DFT results

Compound; Space group; Functional; Enthalpy of mixing ΔH_mix from the Imm2 end members Pb2CdSSe2 and Pb2CdTeSe2 [meV/atom]
Cd2Pb4TeSSe4; C2, no. 5; WC; 0.955